{"compound": "AsMgZr3", "space_group": "Pm-3m", "method": "LDA", "VRH Poisson's ratio": 0.311, "longitudinal wave velocity of the polycrystalline aggregate [km/s]": 5.459, "transverse wave speed cT in a polycrystalline solid [km/s]": 2.860, "Debye characteristic temperature from elastic data [K]": 329.1}